r²SCAN+rVV10 gives the reaction GaH(g) + NH2* → NH(GaH2)* (insertion in a surface bond) at a surface Ga atom on otherwise hydrogen-covered GaN(0001) surface (75% H coverage of the top-layer atoms, H bonded to a neighbouring Ga, lateral cell area 1.05 nm²) (remark: the surface rearranged as it relaxed) a Ga-N distance at the transition state (a bond that the reaction forms) of 1.93 Å, a Ga-H distance at the transition state (a bond that the reaction forms) of 1.71 Å, a N-H distance at the transition state (a bond that the reaction breaks) of 1.55 Å and a lower bound on the transition state's imaginary frequency of 1345 cm-1.
r²SCAN+rVV10 gives the reaction O-GaMe2* + NH3 → O-GaMe(NH2)* + CH4 (co-reactant's ligand exchange; following O-H* + GaMe3 → O-GaMe2* + CH4; the grafted Ga is bonded to one O and one OH of the surface) on α-cristobalite SiO2(101) with 4.9 single Si-OH groups per nm² (in-plane supercell area 1.63 nm²) a Ga-N distance at the transition state (a bond that the reaction forms) of 1.97 Å, a H-O distance at the transition state (a bond that the reaction forms) of 1.62 Å, a H-C distance at the transition state (a bond that the reaction forms) of 1.26 Å, a N-H distance at the transition state (a bond that the reaction breaks) of 1.06 Å, a O-H distance at the transition state (a bond that the reaction breaks) of 1.43 Å and a Ga-C distance at the transition state (a bond that the reaction breaks) of 2.20 Å.